Computed values

## gas-phase DEA reaction GeCl2Br + e⁻ → GeCl2⁻ + Br
PBE0-D3(BJ)//ωB97X-D3(BJ) results
remark: not checked against measurements
thermochemical onset at 0 K: 0.03 eV

## electron ionization of gaseous GeCl(OH) with neutral loss of GeCl to leave OH⁺ and 2 free electrons
CCSD(T)//ωB97X-D3(BJ) results
remark: not checked against measurements
thermochemical onset at 0 K: 17.41 eV